Simulation summary

LDA predicts that Al$_{3}$AuCo (P3m1, trigonal) (under uniaxial strain of +1% in the [0001] direction) has a lattice constant a of 4.082 Å, a lattice constant c of 5.126 Å, a density of 7.561 g/cm³, a mean distance to the nearest neighbour of 2.457 Å, a shortest distance from Au to its first shell of neighbours of 2.539 Å and a longest distance from Au to its first shell of neighbours of 2.856 Å. PBEsol gives Ni$_{6}$PtMn (Fm$\bar{3}$m, cubic) a lattice constant a of 7.127 Å, a density of 11.05 g/cm³, a mean distance to the nearest neighbour of 2.520 Å, a shortest distance from Pt to its first shell of neighbours of 2.520 Å and a longest distance from Pt to its first shell of neighbours of 2.520 Å. r2SCAN predicts that eta-Cu2In (P63/mmc) (at 5 GPa) has a lattice constant a of 4.363 Å, a lattice constant c of 5.221 Å, a density of 9.335 g/cm³, a mean distance to the nearest neighbour of 2.549 Å, a shortest distance from In to its first shell of neighbours of 2.519 Å and a longest distance from In to its first shell of neighbours of 2.837 Å. Experimentally, Cu2In (NiAs type, P63/mmc) at ambient pressure has a = 4.27, c = 5.24 Å. r2SCAN predicts that Hf3ZrO8 (P-42m) (-1.5% biaxial strain in the (001) plane) has a lattice constant a of 4.991 Å, a lattice constant c of 5.247 Å, a density of 9.587 g/cm³, a mean distance to the nearest neighbour of 2.044 Å, a shortest distance from Zr to its first shell of neighbours of 2.059 Å and a longest distance from Zr to its first shell of neighbours of 2.059 Å.